First-principles data

Task: estimate the DFT (PBE) result for HfNi2Sn2Ti [Pmn2_1].
Answer: unit-cell parameter a 4.272 Å, length of lattice vector b 8.533 Å, lattice constant c 6.049 Å, ρ 8.753 g/cm3, average nearest-neighbor distance ⟨d_NN⟩ 2.577 Å and minimum atomic pair distance r_min 2.560 Å

Q: What does DFT (PBEsol) give for Al3CdGaO8Zn [R3m]?
A: The unit-cell parameter a is 5.842 Å and the lattice constant c is 14.54 Å.